First-principles data

## As3Cd4Cu [No. 187]
LDA results
D(E) averaged from about 0.2 eV below to about 0.2 eV above EF: 0.336 states/eV per atom